DFT results

We ran scalar-relativistic r²SCAN on an isolated neutral Te–Hg atom pair (unrestricted formalism, lowest electronic state obtained) and found that its expectation value of S² (2.6 Å apart) is 2.01. We ran a collision-limit estimate on ωB97M-V//PBE0-D3(BJ) on the gas-phase reaction Fe(iPr-fmd)2 → Fe(iPr-fmd) + iPr-fmd (iPr-fmd: N,N'-diisopropylformamidinato) (remark: not checked against measurements; spin-contaminated; a ground state's spin is unsure) and found that its log10 of an upper bound on the high-pressure rate constant in s⁻¹ (200 °C) is -26.2, its log10 of an upper bound on the high-pressure rate constant in s⁻¹ (300 °C) is -18.0 and its log10 of an upper bound on the high-pressure rate constant in s⁻¹ (400 °C) is -12.2. When P_O in indium gallium zinc oxide (P2/m) (with an ordered cation distribution, O site with local environment 3 In + 1 Zn, mean neighbour distance 2.12 Å, net spin moment 0 μB when the charge is +7 and 1 μB when it is +6, in a metastable geometry when it is +7) is calculated with HISS (remark: it has rearranged away from the named sites; one charge is never the lowest (negative U); an unsure charge correction; one vibration describes it poorly; such barriers missed their lab check, and real ones can be far lower), the classical capture barrier from the configuration-coordinate curves (hole capture at charge +6) is 0.02 eV. We ran RPBE on C-segregated Mo(110)/3C-SiC(111) coincidence interface, Si-terminated (areal solute density 1/0.84 nm⁻², commensurate 6:5 surface cells, θ = 19.5°, ε(SiC) = 2.3%, 0.2%) (remark: the same calculation in r2SCAN missed its lab check; an idealized interface, with no sites tried inside the SiC) and found that its Rice-Wang change in the work of separation per solute atom (negative if embrittling) (solute on the Mo fracture surface) is -0.21 eV. We ran PBE0-D3(BJ) on the gas-phase reaction Ga(NMe2)3 + NH3 → Ga(NH2)(NMe2)2 + HNMe2 and found that its magnitude of the transition state's imaginary frequency is 1305 cm-1, its N-H distance in the transition state (breaking bond) is 1.264 Å, its Ga-N distance in the transition state (breaking bond) is 2.008 Å, its N-H distance in the transition state (forming bond) is 1.359 Å and its Ga-N distance in the transition state (forming bond) is 2.009 Å. We ran r²SCAN on r²SCAN+rVV10 geometries on a substitutional Sn atom occupying the Nb site at the (112̄0) wall between 180° domains in R3c LiNbO₃ (Y wall, defect charge -1 e, site (0, 0, 0) of the paraelectric rhombohedral parent cell, A_wall = 82 Å² per defect) (remark: not checked against measurements; uncorrected for its images' field, which can attract the wall) and found that its barrier for the wall to step through the defect (easier direction) is 0.126 eV, its barrier for the wall to step through the defect (harder direction) is 0.127 eV, its highest overall climb for the wall to pass the defect (easier direction) is 0.359 eV and its highest overall climb for the wall to pass the defect (harder direction) is 0.360 eV. When one Ti atom on free-standing graphene with a single C vacancy, at 4% biaxial tension is calculated with r²SCAN+rVV10 (remark: not checked against measurements; the saddle is unconfirmed; leaving the opening costs more), the barrier to pass through the sheet from where it lands is 2.78 eV. When gaseous SiMe2(NCO) (name: (isocyanato)dimethylsilicon) is calculated with ωB97M-V without VV10//ωB97X-D3(BJ), the dipole moment is 2.89 D. We ran RPBE ΔSCF on r²SCAN+rVV10 geometries on an O atom (bonded to Mo, and to Co of the surface) of intact adsorbed MoO2Cl2 on bare Co(0001) (coverage 1.19 per nm²) (remark: not checked against measurements; partly dissociated, with a bond stretched by over 18%; at best metastable, as a reacted form is lower) and found that its core-level O 1s binding-energy shift (relative to O bonded to Mo in gaseous MoO2Cl2, after adding the adsorbate-free surface's work function) is -3.40 eV. We ran DFT (r2SCAN) on Al on La's site in hexagonal La2O3 (P-3m1) (net spin 1 μB at charge +1 and 0 μB at charge 0) (remark: the host also self-traps holes; from an extrapolated curve; such barriers missed their lab check, and real ones can be far lower) and found that its classical capture barrier from the configuration-coordinate curves (hole capture at charge 0) is 0.15 eV and its Marcus capture barrier (hole capture at charge 0) is 0.16 eV. We ran DFT (r2SCAN) on a single Cl atom inserted into amorphous TaN (mean of the per-cell values) (remark: not checked against measurements; an unconverged hop may be higher; the glass itself settled at a saddle, which makes this unsure; leaves out a cell with no converged saddle; a learned potential made the glass) and found that its zero-point correction to the activation energy of permeation (from Cl2 gas) is 0.03 eV. When La:ZrO₂ in the antipolar Pbca phase, 12.5 cation% La, with compensating V_O on 3.12% of O sites (fully relaxed, single Zr₂₈La₄O₆₂ SQS) is calculated with r²SCAN+rVV10, the volume per cation site is 35.03 Å³. We ran B3LYP-D4/C-PCM with no outer waters on the [Zr(C₂O₄)₂(H₂O)₄] species in an aqueous medium (square antiprismatic, singlet, ligand bound by 4 carboxyl O; ligand, in any protonation state: oxalate) and found that its O-H bond length of the most positive H is 0.972 Å, its zero-point energy is 401.0 kJ/mol and its coordination number of Zr is 8. We ran HSE06 on r²SCAN geometries on an O atom (bonded to 1 In and 3 Zn; 3.27 Å from the defect) at an O vacancy (charge 0; the missing O was bonded to 4 Zn; nearest metals Zn at 1.4 Å, Zn at 1.7 Å, Zn at 2.1 Å, Zn at 2.5 Å and Zn at 3.6 Å) in a-In-Zn-O (cation ratio In:Zn = 1:5) (remark: such values missed their lab check; a learned potential made the glass) and found that its quadrupole coupling C_Q of ¹⁷O is -2.18 MHz. When a single Ag adatom on bare NiSi(010), in the setting Pnma, whose b is the shortest axis is calculated with RPBE (remark: the same calculation in r2SCAN+rVV10 missed its lab check on metal adatoms; the thin slab distorts; the surface is metastable, as it has a lower form), the adsorption energy from the free atom (negative if bound) is -2.174 eV. When a substrate-free Hf₀.₅Zr₀.₅O₂ film with a thickness of 6 cation layers, cut parallel to the (001) plane of the polar Pca21 crystal (polar axis c, Hf and Zr in alternate planes, at +1.5% biaxial strain, bare, faces named by its polarization as cut) is calculated with PBEsol on r²SCAN+rVV10 geometries (remark: not checked against measurements; the film left that phase as it relaxed, and what it became depends on the search), the excess energy per surface area (mean of both faces, relative to the equally strained crystal) is 1.441 J/m², the energy relative to the bulk monoclinic (P21/c) phase without strain is 487.9 meV per cation and the vacuum level at the polarization's positive face minus that at its negative face is 0.00 eV.